{"compound": "LiZn₂ScS₄", "space_group": "#164", "method": "r2SCANh", "cell volume per atom [Å³/atom]": 19}
{"compound": "tetragonal strontium zirconate", "space_group": "#140", "system": "(100) slab", "method": "DFT-r2SCAN", "surface energy per unit area [J m⁻²]": 1.3}
{"compound": "Zn₃Sc₂N₄", "space_group": "#123", "method": "DFT-r2SCAN", "density [g/cm³]": 4.60, "formation energy ΔE_cp relative to the most competing phases [meV atom⁻¹]": 261, "cohesive energy (E_coh) [eV per atom]": 4.24}
{"compound": "AgCuFeCrO₄", "space_group": "#160", "method": "r2SCAN+U", "heat of formation [eV per atom]": -1.5}